Calculated properties

[r²SCAN] Rb2Pu3O8(SeO3)2 (P-1): spontaneous magnetization = 0.19 T